We ran HSE06 on perovskite yttrium orthoscandate (-1% strain applied along the [001] axis) and found that its calculated band gap is 6.36 eV. In experiments on YScO3 (phase not stated), the band gap is 5.8 eV (film, co-sputtered on Ge).
We ran MS-PBEl on TlAu2BiCl6 (R-3) and found that its calculated smallest direct gap is 2.378 eV.